Q: What does transition-state theory on r2SCAN+rVV10 give for the reaction BCl* → B* + Cl* (decomposition of an adsorbed fragment; the group's Cl moves to a surface Ge atom that is three or more bonds from its site) bridging neighbouring atoms of two dimers in one row (Ge and Ge) on otherwise clean 1 ML Ge/Si(001)-(2×1) (surface supercell of 2.36 nm²) (remark: this method missed its lab check on barriers; the surface rearranged as it relaxed)?
A: The log10 of the rate constant of crossing the barrier in s⁻¹ (400 °C) is 3.6, the log10 of the rate constant of crossing the barrier in s⁻¹ (600 °C) is 5.8, the log10 of the rate constant of crossing the barrier in s⁻¹ (800 °C) is 7.2 and the log10 of the rate constant of crossing the barrier in s⁻¹ (1000 °C) is 8.1.

Task: estimate the transition-state theory on HSE06-D3(BJ)//r2SCAN+rVV10 result for the etch step (*Si)2GeCl2 → the surface without it + GeCl2(g) (GeCl2 leaving; once the site has reacted with 1 Cl2; Ge in place of the reacting Si atom) on silicon (100)-(2×1) with a single chlorine on each dimer atom (cell area 1.18 nm²) (remark: r2SCAN+rVV10 missed its lab check on barriers; includes the strain of a crowded layer).
Answer: log10 of the rate constant of crossing the barrier in s⁻¹ (25 °C) -5.3, log10 of the rate constant of crossing the barrier in s⁻¹ (250 °C) 2.6 and log10 of the rate constant of crossing the barrier in s⁻¹ (600 °C) 6.8

Task: estimate the transition-state theory on rev-vdW-DF2//r2SCAN+rVV10 result for the reaction O-ZnEt* + O3 → O-Zn(OOOEt)* (oxidant's insertion; following O-H* + ZnEt2 → O-ZnEt* + C2H6; the grafted Zn is bonded to one O and one OH of the surface) on hydroxylated wurtzite ZnO(0001), with 5.6 bridging OH per nm² (1.08 nm² cell) (remark: not checked against measurements; an electron probably moves on adsorption; its electronic state is in doubt; one determinant describes ozone poorly; the polar slab has an unscreened field; the surface has already gained unpaired spins).
Answer: log10 of the rate constant of crossing the barrier in s⁻¹ (from the adsorbed state, 100 °C) 8.4, log10 of the rate constant of crossing the barrier in s⁻¹ (from the adsorbed state, 200 °C) 9.5, log10 of the rate constant of crossing the barrier in s⁻¹ (from the adsorbed state, 300 °C) 10.3 and log10 of the rate constant of crossing the barrier in s⁻¹ (from the adsorbed state, 400 °C) 10.8

Task: estimate the transition-state theory on RPBE//r2SCAN+rVV10 result for the reaction O-Hf(MeCp)2(OMe)* + H2O + H2O → O-Hf(MeCp)2(OH)* + MeOH + H2O (co-reactant's ligand exchange; following O-H* + Hf(MeCp)2Me(OMe) → O-Hf(MeCp)2(OMe)* + CH4; the grafted Hf is bonded to one O of the surface) on α-cristobalite SiO2(101) with 4.9 single silanols per nm² (1.63 nm² cell) (remark: r2SCAN+rVV10 missed its lab check on barriers; a higher saddle may lie on the way; the products lie above the transition state).
Answer: log10 of the rate constant of crossing the barrier in s⁻¹ (from the adsorbed state, 100 °C) -0.5, log10 of the rate constant of crossing the barrier in s⁻¹ (from the adsorbed state, 200 °C) 1.9, log10 of the rate constant of crossing the barrier in s⁻¹ (from the adsorbed state, 300 °C) 3.5 and log10 of the rate constant of crossing the barrier in s⁻¹ (from the adsorbed state, 400 °C) 4.6